First-principles data

orthorhombic Lu3NaO12Rb4Ta2 in No. 18 | r2SCANh | magnetic moment: 0.00 Bohr magnetons per atom
monoclinic F3MoO in No. 8 | r2SCAN+U+rVV10 | Γ_4ph/Γ_total of heat-carrying phonons at 300 K (r2SCAN+U, BTE): 20.5 % | mean free path at which the normalized cumulative κph reaches 0.5 at 300 K in r²SCAN+U BTE calculations: 10.5 nm
rhombohedral LaS2Tl in No. 166 | r2SCAN+rVV10 | volume per atom: 28.9 Å3/atom
trigonal InMg2PSe2 in No. 156 | DFT (r2SCAN) | electronic contribution to the dielectric constant from r2SCAN: 5.81
monoclinic Mo2O11P2 in No. 7 | r2SCAN+U | magnetic moment: 0.00 Bohr magnetons per atom
hexagonal Ag3Sn in No. 194 | DFT (r2SCAN) | magnetic moment: 0.00 Bohr magnetons per atom
orthorhombic CaO3V | r2SCAN+U | modulus of elasticity in shear: 100 GPa | Young's modulus (Y): 255 GPa
δ-TaN in Fm-3m | r2SCAN, for the best-conducting or the mean polarisation (remark: above a zero of ε1 at 4.35 eV that is too damped to count) | lowest plasmon energy ħω_p (highest-conductivity or averaged polarization): 17.70 eV
V3AlC2 in P63/mmc | r2SCAN with the coupling to phonons | Sommerfeld constant from r2SCAN with any spin-orbit coupling correction included: 8.26 mJ/(mol K²)
monoclinic Be2CoGaLu2O8 in No. 14 | hybrid DFT (HSE06) | calculated band gap: 4.43 eV
hexagonal BBaFO3Zn in No. 174 | DD-r2SCANH with spin-orbit coupling | difference between the lowest direct and fundamental band gaps (E_dir − Eg) in DD-r2SCANH: 0.65 eV
monoclinic O8Ti3W in No. 10 | r2SCAN+U | calculated Eg^dir: 0.97 eV
orthorhombic As3Ga5S3 in No. 25 | r2SCANh | calculated Eg^dir: 1.83 eV | ρ: 4.44 g/cm³ | E_hull (compound itself excluded from the hull): 21 meV per atom
tetragonal CaLaRu in No. 123 | DFT (r2SCAN) | ρ: 5.21 g/cm³ | E_hull (compound itself excluded from the hull): 171 meV per atom | atomization energy per atom: 4.12 eV/atom | density of states at the Fermi energy: 0.65 per eV per atom
orthorhombic AgF3K in No. 62 | hybrid DFT (HSE06) | calculated Eg^dir: 2.35 eV | ρ: 4.02 g/cm³ | E_hull (compound itself excluded from the hull): -23 meV per atom
orthorhombic NaO6SbTe in No. 34 | hybrid DFT (HSE06) | calculated band gap: 3.51 eV
monoclinic Al6Sb4Te3 in No. 9 | r2SCAN+rVV10 | calculated band gap: 1.47 eV
Ag2SiO3 in P21/c | DFT (r2SCAN) | formation energy from the elements: -1.57 eV/atom
Ga3Al3O8 in Cm | r2SCAN, Reuss's bound at 300 K | bulk modulus (Reuss bound) at 300 K calculated with r²SCAN: 134.5 GPa
rhombohedral FeO2Tl in No. 160 | r2SCAN+U | calculated Eg^dir: 0.80 eV
rhombohedral B2InMoO6 in No. 148 | r2SCAN+U | calculated Eg^dir: 3.57 eV | bandgap calculated with spin–orbit coupling (SOC): 3.44 eV
Cu2BeSiSe4 in Pc | DFT (r2SCAN) | calculated band gap: 1.67 eV
KNiF5 in P212121 | DFT (r2SCAN) | volume per atom: 13.2 Å3/atom
tetragonal F6MnNiZn in No. 102 | r2SCAN+U | modulus of elasticity in shear: 36 GPa | Young's modulus (Y): 98 GPa